- ordered Sn0.5Ge0.5C (Amm2, no. 38): RPA@r2SCAN E_mix (ref. GeC and SnC, both Cmmm) 44.67 meV per atom